Calculated properties

r2SCAN gives ordered Mg0.75Zn0.25O (Cmmm, no. 65) an atomic volume of 9.4 Å^3/atom.

r2SCAN predicts that U2W3Si4 (P21/c) has an atomic volume of 16.8 Å^3/atom.